According to r2SCAN, BaSrPb4Te6 in C2/m has a ΔHf of -1.02 eV/atom.
At the HSE06 level, Nb3TaP4O4 in Cm shows a ΔHf of -1.21 eV/atom.
According to r2SCAN, NaLiCdI4 in P2/m has a ΔHf of -1.26 eV/atom.
According to mBEEF, OsTaLiGe in F-43m has a ΔHf of -0.44 eV/atom.
At the PET-MAD-S 1.6 (machine-learned potential) level, In5N2AsSb2 in Cm shows a ΔHf of -0.04 eV/atom.
According to MACE-MPA-0 (machine-learned potential), Cu3Ba2 in R-3m has a ΔHf of 0.04 eV/atom.
At the r2SCAN level, Ba2NBr in R-3m shows a ΔHf of -1.52 eV/atom.
According to optB88-vdW, barium bromoiodide (BaIBr) in Pnma (remark: doubtful: it includes the strain energy of another functional's geometry) has a ΔHf of -2.48 eV/atom.
At the PET-OMat-S (machine-learned potential) level, Cr4PtGaS8 in F-43m shows a ΔHf of -0.63 eV/atom.
According to r2SCAN, RuCaSr2Se6 in I4/m has a ΔHf of -1.28 eV/atom.
At the HSE06 level, SnSc6SiO2 in Fm-3m shows a ΔHf of -1.49 eV/atom.
At the PBEsol level, NbAg4 in I4/m shows a ΔHf of 0.27 eV/atom.
According to SevenNet-0 (machine-learned potential), Co4TiSc in F-43m has a ΔHf of -0.36 eV/atom.
At the PET-OMAD-S (machine-learned potential) level, GaZr2N in P63/mmc shows a ΔHf of -1.29 eV/atom.
At the LDA level, SrN3Cl in P21/m (remark: doubtful: it includes the strain energy of another functional's geometry) shows a ΔHf of -1.18 eV/atom.
When WB (α, tetragonal Bg α-MoB-type, I41/amd) is measured, the formation enthalpy is -63 kJ/mol (298 K). According to LDA, CrB-type tungsten monoboride has a ΔHf of -0.41 eV/atom.
According to SOGGA, Zn2CdO3 in P31m has a ΔHf of -1.25 eV/atom.
According to LDA, Al2ScGaN4 in Cm (remark: doubtful: it includes the strain energy of another functional's geometry) has a ΔHf of -1.39 eV/atom.
According to LDA, BaS2 in I4/mcm has a ΔHf of -1.56 eV/atom.
According to HSE06, SnGaNaO4 in I-4 has a ΔHf of -1.74 eV/atom.
According to rev-vdW-DF2, Sr2RaSe3 in P-3m1 (remark: doubtful: it includes the strain energy of another functional's geometry) has a ΔHf of -2.06 eV/atom.
At the r2SCAN level, Ir2SrP2 in P3221 shows a ΔHf of -1.04 eV/atom.
According to r2SCAN+SOC, ReGe in P213 has a ΔHf of 0.20 eV/atom.
In experiments on Ga2Mg (phase not stated), the formation enthalpy is -27.72 kJ/mol (derived from measured fusion and liquid mixing enthalpies, fusion and mixing calorimetry). According to PET-OMAD-S (machine-learned potential), Ga2Mg in R32 has a ΔHf of -0.07 eV/atom.